According to PET-OMAD-S (machine-learned potential), the neutral V_{Ca} defect in calcium ruthenium phosphide (CaRu2P2) (I4/mmm) (25-atom cell, from the pure elements) has a defect formation enthalpy ΔHf of 3.04 eV.
According to rev-vdW-DF2, manganese palladium oxide (MnPd2O6) (P-31m) has a total magnetic moment per atom of 0.33 μB per atom.